DFT results

r²SCAN+rVV10 predicts that a freestanding (001)-oriented HfO2 thin film 6 cation layers thick, cut from the ferroelectric orthorhombic Pca2_1 phase (polar axis c, 1×2 cell, with 2 × (OH⁻ added on the positive face and H⁺ added on the negative face), doped with 1 La for Hf and 1 interstitial H per 52 Å² cell, dopants in the outermost cation layer at the polarization's negative face) (remark: not checked against measurements) has a mean effective coordination number of La of 4.8, a mean bond length of La of 2.372 Å, a mean Bader charge of La of 2.18 e, a shortest distance from La to H of 3.46 Å and a mean change in the bond vectors far from the dopants of 0.01 Å.

r²SCAN+rVV10 predicts that a free-standing ZrO2 slab (parent phase: tetragonal P42/nmc, orientation: (101), cation layers: 6) (indexed on a 3.6 × 3.6 × 5.2 Å cell, bare, doped with 1 La for Zr and 1 interstitial H per 45 Å² cell, dopants in the second cation layer) (remark: not checked against measurements) has a mean effective coordination number of La of 7.8, a mean bond length of La of 2.454 Å, a mean Bader charge of La of 2.16 e, a shortest distance from La to H of 3.63 Å and a mean change in the bond vectors far from the dopants of 0.04 Å.